{"formula": "reaction Rh(CH2CHCHCH)(Cp)* → Rh(Cp)* + CH2CHCHCH* on Rh(111)", "xc": "harmonic transition-state theory on RPBE//rev-vdW-DF2", "log10 of the forward rate constant in s⁻¹ (200 °C)": 11.5, "log10 of the forward rate constant in s⁻¹ (300 °C)": 11.7, "log10 of the forward rate constant in s⁻¹ (400 °C)": 11.9, "log10 of the backward rate constant in s⁻¹ (300 °C, per site at unit coverages)": 9.8}
{"formula": "the reaction Ru(Cp)* + O* → Ru* + cyclo[CH(O)CHCHCHCH]* on Ru(10-11)", "xc": "harmonic transition-state theory on rev-vdW-DF2", "remark": "this method missed its lab check on barriers; the path may rise further; a lower path, on which other bonds change too, may exist; only an estimate, as no saddle converged", "log10 of the forward rate constant in s⁻¹ (200 °C, per site at unit coverages)": -14.2, "log10 of the forward rate constant in s⁻¹ (300 °C, per site at unit coverages)": -9.7, "log10 of the forward rate constant in s⁻¹ (400 °C, per site at unit coverages)": -6.6, "log10 of the backward rate constant in s⁻¹ (300 °C, per site at unit coverages)": 0.8}
{"formula": "reaction Mo((CH3)3CN)2(N(CH3)2)2* → Mo((CH3)3CN)2(N(CH3)2)* + N(CH3)2* on Mo(110) precovered with 4.6 O per nm²", "case": "slab area 1.75 × 10⁻¹⁴ cm² per cell", "xc": "harmonic transition-state theory on optB88-vdW//rev-vdW-DF2", "remark": "the same calculation in rev-vdW-DF2 missed its lab check on clean surfaces' barriers; may be too fast, as any rise to the separated fragments isn't counted", "log10 of the forward rate constant in s⁻¹ (200 °C)": 7.3, "log10 of the forward rate constant in s⁻¹ (300 °C)": 8.3, "log10 of the forward rate constant in s⁻¹ (400 °C)": 9.1, "log10 of the reaction probability per collision from the gas (300 °C, if the layer doesn't block it)": 0.0}
{"formula": "*Ta(NH₂)I₂ + *H → *Ta(NH₂)I + *HI step over N-terminated ε-phase TaN(101̄1)", "xc": "harmonic transition-state theory on RPBE//rev-vdW-DF2", "remark": "a much lower path may exist; no saddle, and the path may rise further", "log10 of the forward rate constant in s⁻¹ (200 °C, per site at unit coverages)": -18.3, "log10 of the forward rate constant in s⁻¹ (300 °C, per site at unit coverages)": -12.8, "log10 of the forward rate constant in s⁻¹ (400 °C, per site at unit coverages)": -8.9, "log10 of the backward rate constant in s⁻¹ (300 °C, per site at unit coverages)": 2.8}
{"formula": "c-[CCCH(O)CHCHCH]* → CHCHCHCCCHO* on Ir(211)", "xc": "harmonic transition-state theory on optB88-vdW//rev-vdW-DF2", "remark": "the same calculation in rev-vdW-DF2 missed its lab check on barriers", "log10 of the forward rate constant in s⁻¹ (200 °C)": 5.2, "log10 of the forward rate constant in s⁻¹ (300 °C)": 6.6, "log10 of the forward rate constant in s⁻¹ (400 °C)": 7.7, "log10 of the backward rate constant in s⁻¹ (300 °C)": 2.7}
{"formula": "surface dissociation step Ti(NH)Cl₂* + * → Ti(NH)Cl* + Cl* on N/Ti-terminated TiN(100)", "xc": "harmonic transition-state theory on r2SCAN+rVV10//rev-vdW-DF2", "remark": "the same calculation in rev-vdW-DF2 missed its lab check on barriers", "log10 of the forward rate constant in s⁻¹ (200 °C)": 0.9, "log10 of the forward rate constant in s⁻¹ (300 °C)": 3.0, "log10 of the forward rate constant in s⁻¹ (400 °C)": 4.4, "log10 of the backward rate constant in s⁻¹ (300 °C, per site at unit coverages)": 10.2}
{"formula": "the reaction cyclo[CH(Si)CHCHCHCH]* → (Cp)* + Si* on Si-terminated NbSi2(10-12)", "xc": "harmonic transition-state theory on RPBE//rev-vdW-DF2", "remark": "the barrier may be too low, as DFT didn't follow the whole path", "log10 of the forward rate constant in s⁻¹ (200 °C)": 2.4, "log10 of the forward rate constant in s⁻¹ (300 °C)": 4.5, "log10 of the forward rate constant in s⁻¹ (400 °C)": 5.9, "log10 of the backward rate constant in s⁻¹ (300 °C, per site at unit coverages)": 4.5}
{"formula": "CH₃Br* → CH₃* + Br* on the Si-terminated tetragonal MoSi₂(112) surface", "xc": "harmonic transition-state theory on rev-vdW-DF2", "remark": "this method missed its lab check on barriers", "log10 of the forward rate constant in s⁻¹ (200 °C)": 6.7, "log10 of the forward rate constant in s⁻¹ (300 °C)": 7.6, "log10 of the forward rate constant in s⁻¹ (400 °C)": 8.3, "log10 of the backward rate constant in s⁻¹ (300 °C, per site at unit coverages)": -11.5, "log10 of the reaction probability per collision from the gas (300 °C)": -3.6}
{"formula": "C₂H₅_ads → C₂H₄_ads + H_ads on silicon-terminated NiSi₂(111)", "xc": "harmonic transition-state theory on r2SCAN+rVV10//rev-vdW-DF2", "remark": "the same calculation in rev-vdW-DF2 missed its lab check on barriers", "log10 of the forward rate constant in s⁻¹ (200 °C)": -5.6, "log10 of the forward rate constant in s⁻¹ (300 °C)": -2.3, "log10 of the forward rate constant in s⁻¹ (400 °C)": 0.0, "log10 of the backward rate constant in s⁻¹ (300 °C, per site at unit coverages)": 2.2}
{"formula": "HCO* dissociation into CO* and H* on the Si-terminated C49-TiSi₂(021) surface (a < c < b)", "xc": "harmonic transition-state theory on r2SCAN+rVV10//rev-vdW-DF2", "remark": "the same calculation in rev-vdW-DF2 missed its lab check on barriers", "log10 of the forward rate constant in s⁻¹ (200 °C)": 3.8, "log10 of the forward rate constant in s⁻¹ (300 °C)": 5.3, "log10 of the forward rate constant in s⁻¹ (400 °C)": 6.5, "log10 of the backward rate constant in s⁻¹ (300 °C, per site at unit coverages)": 3.3}
{"formula": "cyclo[CH(SiI)CHCHCHCH]* → Cp(ads) + SiI* on the Ni/Si-terminated (111) surface of NiSi", "xc": "harmonic transition-state theory on optB88-vdW//rev-vdW-DF2", "remark": "the same calculation in rev-vdW-DF2 missed its lab check on barriers; the barrier may be too low, as DFT didn't follow the whole path", "log10 of the forward rate constant in s⁻¹ (200 °C)": 8.7, "log10 of the forward rate constant in s⁻¹ (300 °C)": 9.7, "log10 of the forward rate constant in s⁻¹ (400 °C)": 10.4, "log10 of the backward rate constant in s⁻¹ (300 °C, per site at unit coverages)": 2.1}